DFT results

[r2SCAN-D4//ωB97X-D3(BJ)] gas-phase bond fission of GeH₄ yielding GeH₃ + H (remark: not checked against measurements): dissociation energy at 0 K = 3.47 eV
[r2SCAN-D4//ωB97X-D3(BJ)] gas-phase dissociation PhEt → C8H9 (SMILES C[CH]c1ccccc1) + H, parent molecule: ethylbenzene (remark: not checked against measurements): dissociation energy at 0 K = 3.43 eV
[r2SCAN-D4//ωB97X-D3(BJ)] gas-phase dissociation SiCpCl → SiCp + Cl (remark: not checked against measurements): dissociation energy at 0 K = 4.46 eV
[PBE0-D3(BJ)//ωB97X-D3(BJ)] SiCl₃(OCH₂CF₃) → SiCl₃ + OCH₂CF₃ (gas phase) (remark: not checked against measurements): dissociation energy at 0 K = 4.71 eV
[r2SCAN-D4//ωB97X-D3(BJ)] the gas-phase dissociation MnOCl → MnCl + O (remark: not checked against measurements): dissociation energy at 0 K = 4.26 eV
[ωB97M-V//ωB97X-D3(BJ)] the gas-phase dissociation Si(OMe)2(OiPr) → Si(OMe)2 + OiPr (remark: not checked against measurements): dissociation energy at 0 K = 2.70 eV
[B2GP-PLYP-D3(BJ)//ωB97X-D3(BJ)] the gas-phase dissociation ZnClBr → ZnCl + Br (remark: not checked against measurements): dissociation energy at 0 K = 3.80 eV
[r2SCAN-D4//ωB97X-D3(BJ)] CH₂FCH=CH₂(g) dissociating to CH₂FCCH₂(g) and H(g), parent molecule: 3-fluoropropene (remark: not checked against measurements): dissociation energy at 0 K = 4.38 eV
[r2SCAN-D4//ωB97X-D3(BJ)] reaction CF₂ICF₂I(g) → 2 CF₂I(g), parent molecule: tetrafluoro-1,2-diiodoethane (remark: not checked against measurements): dissociation energy at 0 K = 3.26 eV
[r2SCAN-D4//ωB97X-D3(BJ)] SnF₂(NH₂) → SnF₂ + NH₂ (gas phase) (remark: not checked against measurements): dissociation energy at 0 K = 1.12 eV
[PBE0-D3(BJ)//ωB97X-D3(BJ)] gas-phase dissociation SiH2(NMe2)2 → SiH(NMe2)2 + H (remark: not checked against measurements): dissociation energy at 0 K = 3.70 eV
[r2SCAN-D4//ωB97X-D3(BJ)] the gas-phase dissociation Ir(CO)(NO) → Ir(NO) + CO (remark: not checked against measurements): dissociation energy at 0 K = 2.98 eV
[CCSD(T)//ωB97X-D3(BJ)] gas-phase dissociation Si(OH)3(OEt) → Si(OH)3 + OEt (remark: not checked against measurements; a structure keeps a stray imaginary mode): dissociation energy at 0 K = 5.40 eV
[CCSD(T)//ωB97X-D3(BJ)] gas-phase dissociation AlMe2Cl → AlMe2 + Cl (remark: not checked against measurements): dissociation energy at 0 K = 5.28 eV
[ωB97M-V//ωB97X-D3(BJ)] the gas-phase dissociation MgCl(NHMe) → MgCl + NHMe (remark: not checked against measurements): dissociation energy at 0 K = 3.18 eV
[r2SCAN-D4//ωB97X-D3(BJ)] gas-phase dissociation GaMe3(NH3) → GaMe2(NH3) + CH3 (remark: not checked against measurements): dissociation energy at 0 K = 3.07 eV
[CCSD(T)//ωB97X-D3(BJ)] gas-phase dissociation GaMe(SiMe3) → GaMe + SiMe3 (remark: not checked against measurements): dissociation energy at 0 K = 1.21 eV
[B2GP-PLYP-D3(BJ)//ωB97X-D3(BJ)] RuI₂(CO)₃ → RuI₂(CO)₂ + CO (gas phase) (remark: not checked against measurements): dissociation energy at 0 K = 1.31 eV
[r2SCAN-D4//ωB97X-D3(BJ)] CH₂CN → CN + CH₂ (gas phase), parent molecule: cyanomethyl radical (remark: not checked against measurements): dissociation energy at 0 K = 5.91 eV
[B2GP-PLYP-D3(BJ)//ωB97X-D3(BJ)] gas-phase bond fission of SiHClI yielding SiHI + Cl (remark: not checked against measurements): dissociation energy at 0 K = 3.33 eV
[r2SCAN-D4//ωB97X-D3(BJ)] gas-phase bond fission of IrCl₃Br yielding IrCl₃ + Br (remark: not checked against measurements; a ground state's spin is unsure): dissociation energy at 0 K = 2.15 eV
[r2SCAN-D4//ωB97X-D3(BJ)] gas-phase bond fission of HfH₂ yielding HfH + H (remark: not checked against measurements): dissociation energy at 0 K = 2.98 eV
[r2SCAN-D4//ωB97X-D3(BJ)] the gas-phase dissociation AlOF → AlO + F (remark: not checked against measurements): dissociation energy at 0 K = 5.80 eV
[B2GP-PLYP-D3(BJ)//ωB97X-D3(BJ)] gas-phase bond fission of FeOBr₂ yielding FeBr₂ + O (remark: not checked against measurements; spin-contaminated): dissociation energy at 0 K = 1.41 eV
[ωB97M-V//ωB97X-D3(BJ)] gas-phase dissociation RhCp(CO)(py) → RhCp(CO) + pyridine, py: pyridine (remark: not checked against measurements; a ground state's spin is unsure): dissociation energy at 0 K = 1.44 eV
[PBE0-D3(BJ)//ωB97X-D3(BJ)] Mo(C₂H₄)(CO)₃ → Mo(CO)₃ + C₂H₄ (gas phase) (remark: not checked against measurements): dissociation energy at 0 K = 1.34 eV
[B2GP-PLYP-D3(BJ)//ωB97X-D3(BJ)] gas-phase dissociation WO2(NEtMe)2 → WO2(NEtMe) + NEtMe (remark: not checked against measurements): dissociation energy at 0 K = 4.03 eV
[B2GP-PLYP-D3(BJ)//ωB97X-D3(BJ)] gas-phase dissociation nBu → 1-C4H8 + H, parent molecule: butyl radical (remark: not checked against measurements): dissociation energy at 0 K = 1.38 eV
[CCSD(T)//ωB97X-D3(BJ)] the gas-phase dissociation NCl2Br → NClBr + Cl (remark: not checked against measurements): dissociation energy at 0 K = 1.52 eV
[r2SCAN-D4//ωB97X-D3(BJ)] gas-phase dissociation GeMe3I → GeMe3 + I (remark: not checked against measurements): dissociation energy at 0 K = 3.14 eV
[CCSD(T)//ωB97X-D3(BJ)] gas-phase dissociation BH2(NHMe) → BH(NHMe) + H (remark: not checked against measurements): dissociation energy at 0 K = 4.52 eV
[B2GP-PLYP-D3(BJ)//ωB97X-D3(BJ)] gas-phase dissociation GaMe(iPr) → Ga(iPr) + CH3 (remark: not checked against measurements): dissociation energy at 0 K = 1.42 eV